DFT-PBEsol predicts that Sb_Sn in Cu2FeSnS4 (Fmm2) (1 in 4) (remark: doubtful) has a M_tot per cell of 0.183 Bohr magnetons and a highest spin magnetic moment among all atomic sites of 2.915 Bohr magnetons. DFT-PBE gives In_W in a sheet of WTe2 (1 in 12) a M_tot per cell of 1 Bohr magnetons and a highest spin magnetic moment among all atomic sites of 0.094 Bohr magnetons. DFT-PBEsol predicts that neutral V_In (site 3 of 3) in In6P3As2Sb (P-4m2) (24-atom cell) (remark: doubtful) has a M_tot per cell of 0.351 Bohr magnetons and a highest spin magnetic moment among all atomic sites of 0.033 Bohr magnetons. RPBE predicts that neutral V_Na (site 2 of 2) in NaO (P-62m) (36-atom cell) has a M_tot per cell of 0.984 Bohr magnetons and a highest spin magnetic moment among all atomic sites of 0.130 Bohr magnetons. DFT-r2SCAN predicts that As substituting for Se (next to 1 Hg and 3 Mg) in HgMg3S2Se2 (P3m1) (12.5% As) (remark: doubtful: the moment doesn't fit the electron count, so bands are partly filled on this k-mesh) has a M_tot per cell of 0.778 Bohr magnetons and a highest spin magnetic moment among all atomic sites of 0.240 Bohr magnetons. DFT-r2SCAN predicts that S substituting for Cl (site 4 of 8) in MgZn3Cl8 (P1) (1 in 16) has a M_tot per cell of 0.999 Bohr magnetons and a highest spin magnetic moment among all atomic sites of 0.549 Bohr magnetons. DFT-PBEsol predicts that Pb_Ga in InGaS3 (R3c) (1 in 8) (remark: doubtful) has a M_tot per cell of 0.236 Bohr magnetons and a highest spin magnetic moment among all atomic sites of 0.027 Bohr magnetons. PBE+D3(BJ) gives neutral V_W (next to 6 Se) in ordered W0.5Mo0.5Se1.5Te0.5 (P3m1) (36-atom cell) (remark: doubtful) a M_tot per cell of 0.307 Bohr magnetons and a highest spin magnetic moment among all atomic sites of 0.042 Bohr magnetons.